Computed values

orthorhombic In12Ga3Sn (space group Pmmm) by r²SCAN => minimum indium–gallium bond distance d_min 3.09 Å, distance between nearest indium atoms 3.12 Å, minimum indium–tin bond distance d_min 3.28 Å
trigonal Ba3Mg2Cu2Sb4 (space group P-3m1) by r2SCAN+rVV10 => elastic constant C11 92.3 GPa, elastic constant C12 28.3 GPa, elastic constant C13 25.4 GPa, elastic constant C33 75.2 GPa, elastic constant C44 32.5 GPa, elastic constant C14 4.3 GPa
cubic In2Rh2O7 (space group Fd-3m) by r²SCAN => 450 nm reflectance 25 %, 550 nm reflectance 22 %, 633 nm reflectance 20 %, 650 nm reflectance 20 %
NaTlW2O8 (space group P2/c) by r²SCAN => calculated E_g^dir 2.94 eV, calculated energy gap including spin-orbit interaction 2.91 eV
Y2WC2 (space group P42/mnm) by r²SCAN => calculated energy gap including spin-orbit interaction 0.00 eV
orthorhombic Mg6Rh5 (space group Immm) by r²SCAN => average Bader volume of Mg 5.8 Å3, average Bader volume of Rh 28.2 Å3
monoclinic Pt3GeSi2 (space group P21/m) by r²SCAN => 450 nm reflectance 46 %, 550 nm reflectance 49 %, 633 nm reflectance 49 %, 650 nm reflectance 50 %
tetragonal MnCo5 (space group P4/mmm) by r²SCAN => N(E_F) 0.93 per eV per atom